Calculations on C<sub>12</sub>H<sub>11</sub>NO<sub>4</sub> in P-1 with r2SCAN+rVV10 yield a distance to the next valence band of 0.02 eV.